Computed values

transition-state theory on rev-vdW-DF2//r²SCAN+rVV10 (no better than guessing on published processes) run on bare Ru(0001) versus amorphous Al2O3 with 7.2 OH per nm², initial uptake of (1,3-cyclohexadiene)(p-cymene)ruthenium with no inhibitor, precursor at 10 Pa (remark: this method missed its lab check on sticking probabilities; first steps on ideal surfaces, not a film's selectivity; one patch of a glass that a learned potential made; the limits are for a further step that takes 1 s or no time; the slab has a lower form; this approach missed its lab check on selectivity; uptake on Al2O3 may be too low; uptake on Ru(0001) may be too high) finished: lower bound on log10(r_uptake on Ru(0001) / r_uptake on Al₂O₃) at 150 °C = 7.5, lower bound on log10(r_uptake on Ru(0001) / r_uptake on Al₂O₃) at 250 °C = 7.4, lower bound on log10(r_uptake on Ru(0001) / r_uptake on Al₂O₃) at 350 °C = 7.3, upper bound for the uptake rate on Ru(0001) relative to that on Al₂O₃, as log10, at 150 °C = 17.2, upper bound for the uptake rate on Ru(0001) relative to that on Al₂O₃, as log10, at 250 °C = 17.7, upper bound for the uptake rate on Ru(0001) relative to that on Al₂O₃, as log10, at 350 °C = 18.1
transition-state theory with Eckart tunneling on CCSD(T)//ωB97X-D3(BJ) run on vapor-phase ligand metathesis of Nb(CH₃)₃Cl₂ with AlH₃ giving NbH(CH₃)₂Cl₂ and AlH₂(CH₃) (remark: not checked against measurements; overstated, as the saddle lies below the reactants; its basis overbinds saddles with such heavy atoms, so the barrier is probably too low) finished: log10 of the high-pressure-limit rate constant (cm³ molecule⁻¹ s⁻¹) at 100 °C = -9.4, log10 of the high-pressure-limit rate constant (cm³ molecule⁻¹ s⁻¹) at 200 °C = -9.4, log10 of the high-pressure-limit rate constant (cm³ molecule⁻¹ s⁻¹) at 300 °C = -9.6, log10 of the high-pressure-limit rate constant (cm³ molecule⁻¹ s⁻¹) at 400 °C = -10.0
ωB97X-D3(BJ) run on gas-phase reaction HN(CH3)2 + Si(NH2)4 → NH3 + Si(NH2)3(N(CH3)2), second reactant: a molecular model of an amino group; surface modeled: silicon nitride finished: bond length r(H–N) (reactant 1, reacting bond) = 1.01 angstrom, H-N Mayer BO (reacting bond, reactant 1) = 0.98, reacting Si-N bond distance in reactant 2 = 1.72 angstrom, Mayer bond order (MBO) of the reactive Si–N bond in the second reactant = 1.18, Hirshfeld charge on Si in the second reactant = 0.46 e
ωB97M-V//ωB97X-D3(BJ) run on gaseous CoO2, name: cobalt dioxide (remark: the doublet is spin-contaminated, so the true gap may differ much; a ground state's spin is unsure; spin-contaminated) finished: electronic energy of the doublet relative to the quartet = 0.38 eV